First-principles data

α-quartz silica (space group P3221, No. 154)
functional: LDA
ΔE (vs. C2 phase): -54.44 meV atom⁻¹